Computed values

With harmonic transition-state theory on optB88-vdW//rev-vdW-DF2, we obtain for the surface reaction CH3OH_ads → CH2OH_ads + H_ads on Mo(321) with 1.2 × 10¹⁴ cm⁻² of preadsorbed C6H6 (surface cell area 1.67 nm²) (remark: the same calculation in rev-vdW-DF2 missed its lab check on clean surfaces' barriers) a log10 k_fwd (s⁻¹) at 200 °C of 5.8, a log10 k_fwd (s⁻¹) at 300 °C of 6.9, a log10 k_fwd (s⁻¹) at 400 °C of 7.6 and a log10 of the reverse rate constant in s⁻¹ at 300 °C, per site at unit coverages of 1.1.